According to r2SCAN+rVV10, orthorhombic Mn₂CoAl₂B₂ (Cmmm, orthorhombic) has a density of states within about 0.2 eV of the Fermi energy of 0.282 states/eV per atom, a spin polarization near the Fermi level of 57.66 % and a largest atomic spin magnetic moment of 0.666 μB.

At the HISS+SOC level, Cs2ThI6 (P-3m1) shows a computed band gap Eg of 4.15 eV.

At the GGA-PBEsol level, HfAuAl (P-6m2) shows an elastic tensor component C13 of 100.4 GPa, an elastic tensor component C33 of 193.8 GPa, an elastic tensor component C44 of 76.86 GPa, a νH of 0.287, a longitudinal sound velocity vl (polycrystalline) of 4.409 km/s and a polycrystalline shear wave velocity of 2.409 km/s.

At the GGA-PBEsol level, the (100) surface of Sc5AsSe4 (Immm) (7.6 Å film) shows a specific surface energy of 1.06 J/m^2.

According to rev-vdW-DF2, the (1 0 1) surface plane of tetragonal Zr₄VN₄ (I4/m, tetragonal) (d_slab = 7.6 Å) (remark: doubtful: it includes the strain energy of another functional's geometry) has a specific surface energy of 2.51 J/m^2.

At the HSE level, the (0 0 1) surface plane of tetragonal ScPd₄As₂ (P4₂/mnm, tetragonal) (d_slab = 6.0 Å) shows a computed band gap Eg of 0.00 eV.

At the HSE06+D3(BJ) level, neutral hydrogen at an interstitial site in trigonal Sn₂GeS₂Se₄ (P3m1, trigonal) (simulation box of 36 atoms) shows a computed width of the largest electronic gap close to EF of 0.251 eV and a computed energy gap between occupied and unoccupied states of 0.000 eV.

According to GGA-PBEsol, the (112̄0) surface plane of rhombohedral La₄Zn₃Ga (R3̄m, rhombohedral) (d_slab = 7.8 Å) has a density of states within about 0.2 eV of the Fermi energy of 0.827 states/eV per atom.

According to HSE, the neutral calcium self-interstitial in tetragonal Ca₂ZnSn (P4/mmm, tetragonal) (32-atom host supercell, chemical potentials taken from the elemental phases) (remark: doubtful: it includes the strain energy of another functional's geometry) has a formation energy E_f of 1.51 eV.

At the GGA-PBEsol level, the (0 0 1) surface plane of tetragonal CaCo₄As₂ (P4₂/mnm, tetragonal) (d_slab = 9.0 Å) shows a density of states within about 0.2 eV of the Fermi energy of 1.214 states/eV per atom, a spin polarization near the Fermi level of -33.05 % and a largest atomic spin magnetic moment of 1.270 μB.

According to GGA-PBEsol, a neutral copper vacancy defect in orthorhombic CuTiZrS₄ (Imma, orthorhombic) (simulation box of 28 atoms) has a density of states within about 0.4 eV of the Fermi energy of 0.427 states/eV per atom.

According to r²SCAN, the (10-10) surface of Y2Fe3Si (P63/mmc) (4.4 Å film) has a total magnetic moment per atom of 1.12 μB per atom.

According to r²SCAN, the (112̄0) surface plane of rhombohedral MgY₂CoO₆ (R3̄, rhombohedral) (d_slab = 5.4 Å) (remark: doubtful: the reference from which the result counts may be unsound) has a specific surface energy of 1.18 J/m^2.

At the SCAN level, monoclinic GaIn₃N₃As (Pm, monoclinic) shows a density of states within about 0.4 eV of the Fermi energy of 0.082 states/eV per atom.

At the r²SCAN level, the (1 1 0) surface plane of tetragonal Pb₂Sn₂SSe₃ (P4mm, tetragonal) (d_slab = 14.9 Å) shows a computed lowest direct bandgap of 0.425 eV.

At the GGA-PBEsol level, tetragonal RuPt₂Ni₂Al₅ (P4mm, tetragonal) shows a density of states within about 0.2 eV of the Fermi energy of 0.377 states/eV per atom, a shear modulus (VRH average) of 74.83 GPa, a modulus of elasticity (Hill average) of 198.7 GPa, an elastic tensor component C11 of 244.0 GPa, an elastic tensor component C12 of 165.8 GPa and an elastic tensor component C13 of 162.2 GPa.

According to rVV10, Pb substituting for Nb in 1T-NbSe2 (P-3m1) (25% Pb) has a density of states within about 0.4 eV of the Fermi energy of 0.430 states/eV per atom.

According to r²SCAN, the (1 1 0) surface plane of tetragonal Ir₃Rh₂ (I4/mmm, tetragonal) (d_slab = 7.6 Å) has a mean nearest-neighbor separation of 2.616 Å, a film thickness (nucleus to nucleus) of 5.636 Å and a shortest nearest-neighbor distance of 2.599 Å.

According to r²SCAN, a cadmium-on-aluminum substitution in rhombohedral Ga₆AlAs₅Sb₂ (R3m, rhombohedral) (1 out of 4) (remark: doubtful: the moment doesn't fit the electron count, so bands are partly filled on this k-mesh) has a net magnetic moment of the simulation cell (spin only) of 0.556 μB and a largest atomic spin magnetic moment of 0.078 μB.

According to r2SCAN+D3(BJ)-ATM+SOC, the (1 0 0) surface plane of orthorhombic TaNbWSi₆ (Fmm2, orthorhombic) (d_slab = 4.6 Å) has an E_vac − EF of 4.32 eV.

At the rev-vdW-DF2 level, a gold-on-silicon substitution in cubic SiC₂N₄ (Pn3̄m, cubic) (1 out of 8) shows a computed width of the largest electronic gap close to EF of 3.591 eV and a computed energy gap between occupied and unoccupied states of 0.052 eV.

According to rMS-RPBEl, a germanium-on-arsenic substitution in trigonal TaNbCAs (P3̄m1, trigonal) (1 out of 8) (remark: doubtful: it includes the strain energy of another functional's geometry) has a substitution energy E_sub of 0.43 eV.

According to GGA-PBEsol, tetragonal Hf₃NbCo₂ (P4/mmm, tetragonal) has a lattice constant a of 3.162 Å, a unit-cell edge length c of 9.862 Å, a ρ_calc of 12.57 g/cm3, a mean nearest-neighbor separation of 2.738 Å and an average distance from Hf to its 14 nearest neighbors of 2.961 Å.

According to GGA-PBEsol, tetragonal MoRu₃Si₂ (P4/mmm, tetragonal) has a density of states within about 0.4 eV of the Fermi energy of 0.458 states/eV per atom.

At the LDA level, an iodine-on-tellurium substitution in orthorhombic Y₄As₃Te (Pmmm, orthorhombic) (1 out of 4) (remark: doubtful: it includes the strain energy of another functional's geometry) shows a substitution energy E_sub of 0.66 eV.

According to HSE, a gold-on-titanium substitution in Ti₂AlC MAX phase (P6₃/mmc, hexagonal) (1 out of 16) has a substitution energy E_sub of 3.79 eV.

At the r²SCAN level, a fluorine-on-nitrogen substitution in delta′-Ti₂N (1 out of 10) shows a density of states within about 0.4 eV of the Fermi energy of 0.516 states/eV per atom.

At the r2SCAN+D3(BJ)-ATM level, a sulfur-on-selenium substitution (next to 1 Mo and 2 Ti) in a sheet of Ti₂ZrMoSe₈ (1 out of 16) shows a density of states within about 0.4 eV of the Fermi energy of 0.270 states/eV per atom, a spin polarization near the Fermi level of 53.83 %, a net magnetic moment of the simulation cell (spin only) of 4.235 μB and a largest atomic spin magnetic moment of 1.634 μB.

According to GGA-PBEsol, I substituting for Te (4-fold site) in Sc4GeTe4 (C2/m) (1 in 24) has a density of states within about 0.4 eV of the Fermi energy of 0.200 states/eV per atom.

At the LDA level, the (11-20) surface of Hf4InC2Sb (P-6m2) (5.0 Å film) (remark: doubtful: it includes the strain energy of another functional's geometry) shows a specific surface energy of 2.38 J/m^2.

According to GGA-PBEsol, a copper-on-mercury substitution (next to 3 S and 1 Te) in monoclinic Cd₂Hg₂S₃Te (Pm, monoclinic) (1 out of 8) has a substitution energy E_sub of 0.36 eV.

According to r²SCAN, a two-dimensional structure of Pt₃S₂Se₄ has a lattice constant a of 3.642 Å, a b-axis lattice constant of 18.93 Å, a mean nearest-neighbor separation of 2.442 Å, a separation of the outermost nuclei along the surface normal of 2.848 Å and an average distance from Se to its 3 nearest neighbors of 2.508 Å.